ordered AgAlTe0.5S1.5 (C2) was studied in r2SCAN meta-GGA, where its refractive index for light polarized at θ = 83° from z and φ = 0° from x equals 2.384 and its refractive index for light polarized at θ = 7° from z and φ = 180° from x equals 2.475.